compound & symmetry & system & theory & remark & result \\
\hline
NiLiF$_3$ & R$\bar{3}$ & neutral Ni antisite on the Li site, calculated in a cell of 40 atoms & r²SCAN & doubtful: the result may have an error that comes from the set-up or the analysis & avg. 1NN radial relaxation around the defect (+ outward, − inward) 0.047 angstrom \\
Sr$_2$OI$_2$ & Ibam & Br substitutional on I, 1 of 12 replaced & GGA-PBEsol & - & ΔE$_{sub}$ -0.45 eV \\
Y10Ga3As3 & P-62m & - & r2SCAN-L & - & density of states within about 0.4 eV of the Fermi energy 0.671 states/eV per atom \\
Rh$_5$ZrSi & P4/mmm & Pd substitutional on Rh (11-fold site), 1 of 20 replaced & PET-OMat-S (machine-learned potential) & - & ΔE$_{sub}$ -0.12 eV \\
Rh$_3$Ir$_5$ & P4/mmm & Ag substitutional on Rh (site 2 of 2), dopant: Ag, 8.33% & r²SCAN & - & length of lattice vector a 2.716 angstrom; c 15.39 angstrom; average distance from the dopant site to its 12 nearest neighbors 2.748 angstrom; relative variation of the volume per atom 0.619 % \\
Ti$_4$CO$_5$ & C2/m & (100) slab, 6.1-Å-thick slab & DFT-LDA & doubtful & density of states within about 0.2 eV of the Fermi energy 0.440 states/eV per atom \\
InGa2Al2Sb5 & Cm & - & HSE & - & calculated largest energy gap near the Fermi level 1.127 eV; calculated electronic gap between occupied and empty levels 1.127 eV \\
Zn$_3$Cd$_4$S$_5$Te$_2$ & R3m & neutral S vacancy (site 3 of 5), calculated in a cell of 42 atoms & r²SCAN & - & avg. 1NN radial relaxation around the defect (+ outward, − inward) 0.065 angstrom; largest displacement of a host atom 0.910 angstrom \\
Cs2PdH2 & Pnnm & neutral Pd vacancy, 30-atom cell, from the pure elements & PET-OMat-S+D3(BJ) (machine-learned potential) & - & formation energy 0.71 eV \\
FePd3 & C2/m & Ag substituting for Pd (site 3 of 3), 1 in 24 & GGA-PBEsol & doubtful: it relaxed to a cell whose proportions differ from the given one's by over 8% & ΔE$_{sub}$ 0.41 eV \\
SnCu$_2$Ca$_2$ & C2/c & (010) slab, 11.2-Å-thick slab & GGA-PBEsol & - & vacuum work function 3.31 eV \\
KCoCl3 & - & (10-10) film, about 12 Å thick (on the ordered crystal's own axes), with Na for the outermost K & r²SCAN & doubtful: the run may have ended in a false, metastable or unconverged electronic or spin state & maximum local spin moment 2.581 μB \\